First-principles data

Q: What does rev-vdW-DF2//r²SCAN+rVV10 give for the reaction H2O → OH* + H* (dissociative adsorption) on Ag(111) clean surface (periodic surface cell, 1.15 nm²) (remark: not checked against measurements)?
A: The reactant adsorption energy (negative if bound) is -0.24 eV, the energy of the product relative to the separated reactants is 1.09 eV and the reaction energy for the lowest-energy site found, from separated reactants to product is 0.66 eV.

Task: estimate the r²SCAN+rVV10 result for the reaction N-Zr(C5H5)(NH2)(NMe2)* + NH3 → N-Zr(C5H5)(NH2)2* + HNMe2 (co-reactant's ligand exchange; following N-H* + ZrCp(NMe2)3 → N-Zr(C5H5)(NMe2)2* + HNMe2 and then N-Zr(C5H5)(NMe2)2* + NH3 → N-Zr(C5H5)(NH2)(NMe2)* + HNMe2; the grafted Zr is bonded to one NH of the surface) on β-Si$_3$N$_4$(0001) surface with 6.0 NH$_2$/nm² and 6.0 NH/nm² (slab area 1.50 nm² per cell) (remark: not checked against measurements).
Answer: E$_{ads}$ before reaction (negative = bound) -0.41 eV, overall reaction energy ΔE (isolated reactants → isolated products) 0.34 eV, energy of the separated products relative to the separated reactants for the best site identified 0.19 eV, energy of reaction with all products still adsorbed, relative to the isolated reactants 0.07 eV and desorption energy of the gaseous byproduct 0.27 eV

Q: What does HSE06-D3(BJ)//r²SCAN+rVV10 give for the reaction Zn(CH3)2(g) → ZnCH3* + CH3* (dissociative adsorption; ZnCH3 goes to the Sb atom and CH3 to the Ga atom) at two bonded surface atoms (bare Ga and bare Sb) on clean GaSb(110) surface (periodic surface cell, 1.58 nm²) (remark: not checked against measurements)?
A: The reactant adsorption energy (negative if bound) is -0.85 eV and the energy of the product relative to the separated reactants is -1.43 eV.

Task: estimate the HSE06-D3(BJ)//r²SCAN+rVV10 with a CCSD(T) cluster correction result for the reaction O-Sn(OMe)3* + NH3 → O-Sn(NH2)(OMe)2* + MeOH (co-reactant's ligand exchange; following O-H* + Sn(OMe)4 → O-Sn(OMe)3* + MeOH; the grafted Sn is bonded to one O and one OH of the surface) on hydroxylated α-cristobalite SiO$_2$(101) (single silanols, 4.9 OH/nm²) (slab area 1.63 nm² per cell) (remark: not checked against measurements).
Answer: E$_{ads}$ before reaction (negative = bound) -1.08 eV, overall reaction energy ΔE (isolated reactants → isolated products) 0.42 eV, energy of reaction with all products still adsorbed, relative to the isolated reactants -0.45 eV and desorption energy of the gaseous byproduct 0.87 eV

Task: estimate the RPBE//r²SCAN+rVV10 result for the ligand transfer F* + BCl3 → Cl* + BFCl2, which hands Cl to a top Ba atom (originally bonded to 7 F) on BaF2(111) (1.48 nm² cell) (remark: not checked against measurements).
Answer: reactant adsorption energy before reaction (negative means binding) -0.47 eV, overall reaction energy, separated reactants to separated products -0.66 eV, energy of the adsorbed products relative to the separated reactants, before desorption -0.58 eV and desorption energy of the product molecule -0.09 eV

Task: estimate the r²SCAN+rVV10 result for the ligand transfer F* + AlCl(CH3)2 → Cl* + AlF(CH3)2, which hands Cl to a top In atom (originally bonded to 3 O and 3 F) on fluorinated bixbyite In$_2$O$_3$(111), F areal density 3.4 × 10¹⁴ cm⁻² (1.78 nm^2 surface supercell) (remark: not checked against measurements; the reagent may bind far more strongly at the surface's O).
Answer: reactant adsorption energy before reaction (negative means binding) -2.39 eV

Q: What does r²SCAN+rVV10 give for the etch step F2(g) → F (on a further Br) + F (on the site's neighbour Br), with the surface's Si-Br parted (the first reaction of F2 near the Si-Si back bond of (*Si)2SiBr2; once the site has reacted with 1 Br2) on Si(100)(2×1) with two Br atoms per dimer (one on each Si) (supercell cross-section 1.18 nm²) (remark: not checked against measurements; includes the strain of a crowded layer; one ligand starts as a bridge to another atom)?
A: The E$_{ads}$ of the reactant (negative if bound) is -0.21 eV and the E(product) − E(separated reactants) is -1.98 eV.

Task: estimate the HSE06-D3(BJ)//r²SCAN+rVV10 result for the reaction Zn(C2H5)2(g) → ZnC2H5* + C2H5* (dissociative adsorption; ZnC2H5 goes to the N rest atom and C2H5 to the Al adatom) at an adatom and the nearest rest atom (bare Al and bare N) on clean AlN(000-1)-2×2 with Al adatoms (1.00 nm² cell) (remark: not checked against measurements).
Answer: reactant adsorption energy (negative if bound) -2.72 eV and energy of the product relative to the separated reactants -3.86 eV

Q: What does r²SCAN+rVV10 give for the reaction O-Zr(C5H5)(NMe2)2* + H2O → O-Zr(C5H5)(NMe2)(OH)* + HNMe2 (co-reactant's ligand exchange; following O-H* + ZrCp(NMe2)3 → O-Zr(C5H5)(NMe2)2* + HNMe2; the grafted Zr is bonded to two O of the surface) on amorphous InGaZnO$_4$ with 6.9×10¹⁴ OH/cm² (periodic surface cell, 1.16 nm²) (remark: not checked against measurements; one patch of a glass that a learned potential made)?
A: The reactant adsorption energy (negative if bound) is -0.99 eV, the reaction energy ΔE, separated reactants → separated products is 0.56 eV, the ΔE$_{rxn}$ from the separated reactants to the separated products, at the most favourable site found is -0.52 eV, the E(adsorbed products) − E(separated reactants), before desorption is -1.16 eV and the desorption energy E$_{des}$ (gaseous product) is 1.71 eV.

Task: estimate the RPBE//r²SCAN+rVV10 result for the etch step Cl(g) → Cl (on its neighbour Si), with the surface's Ge-Si parted (the first reaction of Cl• near the Ge-Si dimer bond of (*Si)2(*SiCl)GeCl) on Si$_{0.5}$Ge$_{0.5}$(100)-(2×1) slab with every dimer atom bonded to a single Cl (near the site: one Si atom starts bonded to Cl at 2.04, Ge at 2.38, Ge at 2.39, Ge at 2.46 Å, 1.22 nm² cell) (remark: not checked against measurements; one random arrangement of the alloy; without the halogen atom's spin-orbit coupling).
Answer: reactant adsorption energy before reaction (negative means binding) -0.08 eV

Q: What does RPBE//r²SCAN+rVV10 give for the ligand transfer F* + CCl4 → Cl* + CFCl3, which hands Cl to a top Zr atom (originally bonded to 6 F) on β-ZrF4(-111) (1.80 nm² cell) (remark: not checked against measurements)?
A: The reactant adsorption energy before reaction (negative means binding) is 0.46 eV, the overall reaction energy, separated reactants to separated products is 0.13 eV, the energy of the adsorbed products relative to the separated reactants, before desorption is 0.44 eV and the desorption energy of the product molecule is -0.31 eV.

Q: What does r²SCAN+rVV10 give for the etch step COF2(g) → COF (on 1 Cu and 1 O) + F (on 2 Cu), with the surface's Cu-Cu formed, and Cu-Cu, Cu-Cu, Cu-O and Cu-O parted (COF2 breaking its C-F bond) on Cu$_2$O(111) at zero adsorbate coverage (1.24 nm^2 surface supercell) (remark: not checked against measurements; the adsorbed state is a chemically bound adduct; the path starts from an adduct; the reference surface relaxed to a lower form; the surface is metastable, as it has a lower form)?
A: The reactant adsorption energy before reaction (negative means binding) is -0.86 eV.

Task: estimate the rev-vdW-DF2//r²SCAN+rVV10 result for the reaction PH3(g) → PH2* + H* (dissociative adsorption; PH2 goes to the In atom and H to the As atom) at two bonded surface atoms (bare In and bare As) on clean InAs(110) surface (periodic surface cell, 1.57 nm²) (remark: not checked against measurements).
Answer: reactant adsorption energy (negative if bound) -0.57 eV and energy of the product relative to the separated reactants -0.34 eV

Task: estimate the ωB97M-V//r²SCAN+rVV10 result for the reaction Ti(OiPr)4 → Ti(OiPr)3* + OiPr* (dissociative adsorption) on clean TiO$_2$ anatase (101) (periodic surface cell, 1.16 nm²) (remark: not checked against measurements).
Answer: reactant adsorption energy (negative if bound) -2.72 eV, energy of the product relative to the separated reactants -2.88 eV and reaction energy for the lowest-energy site found, from separated reactants to product -3.22 eV

Q: What does rev-vdW-DF2//r²SCAN+rVV10 give for the reaction CH4(g) + H* → CH3* + H2(g) (exchange with a surface group; the two bonds swap partners) at a surface Si atom on H-terminated 2×1 surface of 3C-SiC(001) (periodic surface cell, 1.52 nm²) (remark: not checked against measurements)?
A: The reactant adsorption energy (negative if bound) is -0.11 eV, the reaction energy ΔE, separated reactants → separated products is 0.31 eV, the E(adsorbed products) − E(separated reactants), before desorption is 0.27 eV and the desorption energy E$_{des}$ (gaseous product) is 0.04 eV.

Q: What does rev-vdW-DF2//r²SCAN+rVV10 give for the reaction Si3H8(g) → Si3H7* + H* (dissociative adsorption) at two bonded surface atoms (bare Ge and bare Ge) on otherwise H-covered Ge(110) (1.36 nm² cell) (remark: not checked against measurements)?
A: The reactant adsorption energy (negative if bound) is -0.47 eV and the energy of the product relative to the separated reactants is -1.41 eV.

Q: What does ωB97M-V//r²SCAN+rVV10 give for the reaction OH* + HCOOH → O2CH* + H2O (surface group's replacement) on hydroxylated β-Ga$_2$O$_3$(010) surface (5.8 terminal OH nm⁻², 5.8 bridging OH nm⁻²) (periodic surface cell, 1.37 nm²) (remark: not checked against measurements)?
A: The reactant adsorption energy (negative if bound) is -1.07 eV, the reaction energy ΔE, separated reactants → separated products is -0.50 eV, the ΔE$_{rxn}$ from the separated reactants to the separated products, at the most favourable site found is -0.60 eV, the E(adsorbed products) − E(separated reactants), before desorption is -1.10 eV and the desorption energy E$_{des}$ (gaseous product) is 0.60 eV.

Task: estimate the RPBE//r²SCAN+rVV10 result for the etch step CH3F(g) → CH3 (on 3 Re) + F (on 3 Re) (CH3F breaking its C-F bond) on bare Re(0001) (1.05 nm² cell) (remark: not checked against measurements).
Answer: reactant adsorption energy before reaction (negative means binding) 0.18 eV and E(product) − E(separated reactants) -0.78 eV

Q: What does HSE06-D3(BJ)//r²SCAN+rVV10 give for the ligand transfer F* + Zn(C2H5)2 → C2H5* + ZnF(C2H5), which hands C2H5 to a top Al atom (originally bonded to 5 F) on α-AlF3(01-12) at its fivefold site (1.92 nm² cell) (remark: not checked against measurements)?
A: The reactant adsorption energy before reaction (negative means binding) is -1.22 eV, the energy of the adsorbed products relative to the separated reactants, before desorption is -0.60 eV and the overall reaction energy for the lowest-energy surface structure found, separated reactants to separated products is 1.32 eV.

Q: What does HSE06-D3(BJ)//r²SCAN+rVV10 give for the ligand transfer F* + AlCl(CH3)2 → CH3* + AlFCl(CH3), which hands CH3 to a top Hf atom (originally bonded to 6 F; already with 2 CH3 in place of as many F) on HfF$_4$(100) facet (1.52 nm^2 surface supercell) (remark: not checked against measurements)?
A: The reactant adsorption energy before reaction (negative means binding) is -1.51 eV and the overall reaction energy for the lowest-energy surface structure found, separated reactants to separated products is 1.11 eV.

Task: estimate the RPBE//r²SCAN+rVV10 result for the reaction PH2C(CH3)3(g) → PHC(CH3)3* + H* (dissociative adsorption; PHC(CH3)3 goes to the In atom and H to the Sb atom) at two bonded surface atoms (bare In and bare Sb) on clean InSb(110) (1.80 nm² cell) (remark: not checked against measurements).
Answer: reactant adsorption energy (negative if bound) -0.19 eV and energy of the product relative to the separated reactants 0.49 eV

Q: What does r²SCAN+rVV10 give for the ligand transfer Cl* + Hdmae → dmae* + HCl (dmae = 2-dimethylaminoethoxide), which hands dmae to a top Mg atom (originally bonded to 5 Cl) on MgCl$_2$(10$\bar{1}$4) facet (1.56 nm^2 surface supercell) (remark: not checked against measurements)?
A: The reactant adsorption energy before reaction (negative means binding) is -1.52 eV, the energy of the adsorbed products relative to the separated reactants, before desorption is -0.71 eV and the overall reaction energy for the lowest-energy surface structure found, separated reactants to separated products is -0.70 eV.

Task: estimate the ωB97M-V//r²SCAN+rVV10 result for the reaction O-H* + ZnEt2 → O-ZnEt* + C2H6 (first ligand exchange) on GaAs(110) with full OH coverage of the surface Ga sites and full H coverage of the surface As sites (one per site) (periodic surface cell, 1.35 nm²) (remark: not checked against measurements).
Answer: reactant adsorption energy (negative if bound) -0.88 eV, reaction energy ΔE, separated reactants → separated products -1.34 eV, E(adsorbed products) − E(separated reactants), before desorption -1.63 eV and desorption energy E$_{des}$ (gaseous product) 0.29 eV

Q: What does RPBE//r²SCAN+rVV10 give for the ligand transfer F* + SiCl3(CH3) → Cl* + SiFCl2(CH3), which hands Cl to a top Sn atom (originally bonded to 6 F) on SnF4(001) (1.65 nm² cell) (remark: not checked against measurements)?
A: The reactant adsorption energy before reaction (negative means binding) is 0.45 eV, the overall reaction energy, separated reactants to separated products is -0.66 eV, the energy of the adsorbed products relative to the separated reactants, before desorption is -0.42 eV and the desorption energy of the product molecule is -0.23 eV.

Task: estimate the rev-vdW-DF2//r²SCAN+rVV10 result for the reaction CCTBA → CO* + C11H10Co2O5* (dissociative adsorption) on bare HfO$_2$($\bar{1}$11) slab of the monoclinic polymorph (periodic surface cell, 1.31 nm²) (remark: not checked against measurements; a more strongly bound state lies off this path).
Answer: reactant adsorption energy (negative if bound) -0.87 eV

Q: What does RPBE//r²SCAN+rVV10 give for the reaction B2H6(g) → BH3* + BH3(g) (dissociative adsorption; one BH3 stays on the Ga atom) at the two atoms of one dimer (bare Ge and bare Ga) on otherwise H-covered Ge(001) with a (2×1) reconstruction (periodic surface cell, 2.56 nm²) (remark: not checked against measurements)?
A: The reactant adsorption energy (negative if bound) is 0.15 eV and the reaction energy ΔE, separated reactants → separated products is 0.90 eV.

Task: estimate the rev-vdW-DF2//r²SCAN+rVV10 result for the etch step CH3F(g) → CH3 (on 3 W) + F (on 1 W) (CH3F breaking its C-F bond) on bare W(110) surface (1.13 nm^2 surface supercell) (remark: not checked against measurements; its electronic state is in doubt).
Answer: reactant adsorption energy before reaction (negative means binding) -0.33 eV

Task: estimate the ωB97M-V//r²SCAN+rVV10 result for the ligand transfer F* + SiBr4 → Br* + SiFBr3, which hands Br to a top In atom (originally bonded to 6 F) on InF$_3$(01$\bar{1}$2) facet (1.17 nm^2 surface supercell) (remark: not checked against measurements).
Answer: reactant adsorption energy before reaction (negative means binding) -0.49 eV, overall reaction energy, separated reactants to separated products -1.04 eV, energy of the adsorbed products relative to the separated reactants, before desorption -1.32 eV and desorption energy of the product molecule 0.27 eV

Task: estimate the r²SCAN+rVV10 result for the reaction Ga(C2H5)3(g) → Ga(C2H5)2* + C2H5* (dissociative adsorption; Ga(C2H5)2 goes to the P atom and C2H5 to the In atom) at two bonded surface atoms (bare In and bare P) on clean InP(110) surface (slab area 1.47 nm² per cell) (remark: not checked against measurements).
Answer: E$_{ads}$ before reaction (negative = bound) -1.56 eV and energy of reaction from isolated reactants to product -1.52 eV

Q: What does r²SCAN+rVV10 give for the etch step CH3Cl(g) → CH3 (on 2 Ni) + Cl (on 4 Ni) (CH3Cl breaking its C-Cl bond) on bare Ni(100) (0.96 nm² cell) (remark: not checked against measurements)?
A: The reactant adsorption energy before reaction (negative means binding) is -0.82 eV and the E(product) − E(separated reactants) is -2.77 eV.

Task: estimate the RPBE//r²SCAN+rVV10 result for the ligand transfer F* + SiI(CH3)3 → I* + SiF(CH3)3, which hands I to a top Zn atom (originally bonded to 4 F and 1 O) on fluorinated wurtzite ZnO (10$\bar{1}$0) surface with an F coverage of 11.9 nm⁻² (1.34 nm^2 surface supercell) (remark: not checked against measurements; the surface is metastable, as it has a lower form).
Answer: reactant adsorption energy before reaction (negative means binding) 0.78 eV, overall reaction energy, separated reactants to separated products -1.06 eV, energy of the adsorbed products relative to the separated reactants, before desorption -0.71 eV and desorption energy of the product molecule -0.34 eV